According to r2SCAN+rVV10, GeSe3S (P-1) has a volume of 27 Å³ per atom. According to DFT (r2SCAN), NiPd11Tl4H3 (I-4m2) (no spin) has a volume of 14 Å³ per atom. According to DFT (r2SCAN), NaLiCuOF2 (P21/m) has a volume of 11 Å³ per atom. According to r2SCAN+U, MgFe4O5 (C2221) has a volume of 12 Å³ per atom. At the DFT (r2SCAN) level, Ba2HfNb4O9 (P4/mmm) shows a volume of 14 Å³ per atom. According to DFT (r2SCAN), YGa3Ge (C2/m) has a volume of 20 Å³ per atom. At the DFT (r2SCAN) level, CeCoC (P21/c) shows a volume of 15 Å³ per atom. At the DFT (r2SCAN) level, Cd3Be2O5 (Pm) shows a volume of 11 Å³ per atom. According to DFT (r2SCAN), InOsO4 (P2/c) has a volume of 12 Å³ per atom. At the DFT (r2SCAN) level, WGa9 (C2/m) shows a volume of 20 Å³ per atom. At the r2SCAN+rVV10 level, AlSn2Bi (P3m1) shows a volume of 33 Å³ per atom. According to vdW-DF3-opt2, MgAl2SbAsSe4 (R3m) has a volume of 26 Å³ per atom.